Simulation summary

formula & symmetry & system & functional & remark & result \\
\hline
Mo3S4Se2 & Cm & sheet, 2 layers & MACE-MPA-0+D3(BJ) (machine-learned potential) & - & cleavage energy 0.56 J/m² \\
YAgTe$_{2}$ & P-42$_{1}$m, tetragonal & (100) surface plane, 6.9 Å film & PBE & doubtful: it includes the strain energy of another functional's geometry & surface energy 0.29 J/m² \\